First-principles data

Calculations on the chromium–germanium complex (Cr_i–Ge_Si) in Si-I (charge +1, spin 5/2, about C2v symmetry, nucleus: Si with 4 Si at 2.35 to 2.42 Å and 1 Cr at 2.74 Å, 2.74 Å from the atom with the most spin) with HSE06 (remark: the isotropic part lacks core polarization) yield a ²⁹Si HFC A_xx (principal value of smallest magnitude) of -1.23 MHz, a middle principal silicon-29 HFC value by magnitude of 2.89 MHz and a silicon-29 hyperfine interaction along the principal axis of strongest coupling of 3.36 MHz.

With HSE06, we obtain for N on C's site next to a vacancy of C in 4H-SiC (P63mc) (4H polytype, charge 0, spin 1/2, on the hexagonal site of C and the quasi-cubic site of C, about Cs symmetry, nucleus: Si with 3 C at 1.88 to 1.92 Å and 1 Si at 2.63 Å, with the most spin, mean of 2 alike) (remark: the isotropic part lacks core polarization) a ²⁹Si HFC A_xx (principal value of smallest magnitude) of -188 MHz, a middle principal silicon-29 HFC value by magnitude of -190 MHz and a silicon-29 hyperfine interaction along the principal axis of strongest coupling of -279 MHz.